First-principles data

Task: estimate the SevenNet-l3i5 (machine-learned potential) result for orthorhombic HfSi₂O₆ (space group No. 21).
Answer: volume 17.2 Å³/atom

Task: estimate the DFT (PBE) result for hexagonal YRu₃SnSi (space group No. 187) ((0001) in-plane biaxial strain of +2.4%).
Answer: volume 18.6 Å³/atom

Q: What does PET-OMat-S (machine-learned potential) give for rhombohedral Cs₄HfPbCl₁₂ (space group No. 166)?
A: The volume is 35.0 Å³/atom.

Task: estimate the PET-OMat-S (machine-learned potential) result for tetragonal In₂CuSn (space group No. 123).
Answer: volume 22.7 Å³/atom